Computed values

compound, symmetry, theory, result, measured
HgCdTe2, Pmc21, r2SCAN+rVV10, density 6.80 g/cm³; energy above competing phases 10 meV/atom; cohesive energy 2.10 eV/atom, -
orthorhombic BaIn, "Cmcm, orthorhombic", r2SCAN, density 5.74 g/cm³; energy above competing phases -43 meV/atom; cohesive energy 2.80 eV/atom; states at Fermi level 0.27 per eV per atom, -
Tm(OH)3, R3c, optB86b-vdW, density 5.09 g/cm³; energy above competing phases 60 meV/atom, Tm(OH)3 (P63/m): density = 6.28 g/cm³
monoclinic CsAc₂CuSe₄, "P2₁/m, monoclinic", r2SCAN+rVV10, density 6.08 g/cm³; energy above competing phases 92 meV/atom; cohesive energy 4.67 eV/atom, -
monoclinic LiBaBr₃, "P2₁, monoclinic", BEEF-vdW, density 3.87 g/cm³, -
L12 TiZn₃, -, r2SCAN, density 6.95 g/cm³; cohesive energy 2.49 eV/atom, -
tetragonal ThFe₂Si₂, "I4/mmm, tetragonal", r2SCAN, density 8.08 g/cm³; energy above competing phases -41 meV/atom; cohesive energy 5.46 eV/atom; states at Fermi level 0.48 per eV per atom, -
tetragonal MgCoO₂, "I4̄2d, tetragonal", r2SCAN+U, density 4.02 g/cm³, -
hexagonal LaCuSb, "P6₃/mmc, hexagonal", r2SCAN, density 7.23 g/cm³; cohesive energy 4.36 eV/atom; states at Fermi level 0.84 per eV per atom, -
tetragonal NaLiO, "P4/nmm, tetragonal", r2SCAN+rVV10, density 2.59 g/cm³; energy above competing phases 4 meV/atom; cohesive energy 3.56 eV/atom, -
cubic Hf₂TcCu, "Fm3̄m, cubic", r2SCAN, density 12.68 g/cm³; energy above competing phases 37 meV/atom; cohesive energy 6.11 eV/atom; states at Fermi level 0.63 per eV per atom, -
monoclinic SrAcInO₄, "C2/m, monoclinic", r2SCAN, density 7.34 g/cm³; energy above competing phases 43 meV/atom; cohesive energy 5.53 eV/atom, -